First-principles data

Q: What does PBEsol give for Li2TaNbO6 (R3) (-4.5% uniaxial strain along [11-20], other dimensions held)?
A: The calculated electronic band gap is 3.47 eV.

Q: What does HSE06 give for NaBiF6 (Fm-3m)?
A: The calculated lowest direct band-gap energy E_dir is 4.969 eV.

Task: estimate the PBE+D3(BJ) result for In8TeSSe6 (R3m) (-2% biaxial strain in the (0001) plane).
Answer: atomic volume 29.0 Å³ per atom

Q: What does LDA give for Al4TeSeS2 (P3m1) (remark: without LO-TO splitting)?
A: The top zone-centre optical mode is 468 cm^-1.

Task: estimate the PBEsol result for B1 SnC.
Answer: crystal density 8.131 g/cm^3, average nearest-neighbor distance 2.372 Å, a 4.744 Å and mean bond length between the Sn site and its 6 nearest neighbours 2.372 Å

Task: estimate the PBE result for Mo4GaTe8 (F-43m) (remark: doubtful: the average over energy may be far from the value at the Fermi level itself, and can even change the other way).
Answer: average DOS within approximately ±0.4 eV of the Fermi level 0.389 states/eV per atom and near-EF spin polarization -24.48 %

Task: estimate the PBEsol result for TiSe (Pm-3m).
Answer: crystal density 6.696 g/cm^3, average nearest-neighbor distance 2.734 Å, a 3.157 Å and mean bond length between the Se site and its 2 nearest neighbours 2.734 Å

Q: What does PW91 give for LaAlPAs (Pmm2) (remark: doubtful: it includes the strain energy of another functional's geometry)?
A: The formation energy from the elements is -0.74 eV atom⁻¹.

Task: estimate the PBEsol result for In3AlGaN5 (Cm).
Answer: crystal density 6.295 g/cm^3, average nearest-neighbor distance 1.991 Å, a 17.49 Å, b-axis lattice constant 3.350 Å, c-axis length 4.785 Å and lattice angle β of the conventional cell 105.8 deg

Task: estimate the MACE-MPA-0 (machine-learned potential) result for MgCd4Te5 (Imm2) (+3.6% biaxial strain in the (010) plane).
Answer: atomic volume 38.0 Å³ per atom

Q: What does PBE give for TiMo (Cmmm)?
A: The average DOS within approximately ±0.2 eV of the Fermi level is 1.194 states/eV per atom and the ΔE relative to Cmme is -66.39 meV per atom.

Task: estimate the HSE06@PBE result for WMo3Te8 (P-6m2) (-1% uniaxial strain along [11-20]).
Answer: calculated lowest direct band-gap energy E_dir 1.396 eV